{"formula": "elemental silicon (Si)", "case": "interstitial Ir atom, charge 0, spin 1/2, about Cs symmetry, nucleus: Si with 4 Si at 2.36 to 2.37 Å, 5.95 Å from the atom with the most spin, mean of 2 alike", "xc": "HSE06", "remark": "the isotropic part lacks core polarization", "isotropic hyperfine interaction with the ²⁹Si nucleus [MHz]": -10.6, "²⁹Si dipolar hyperfine coupling T (A∥ = a_iso + 2T) [MHz]": -1.99}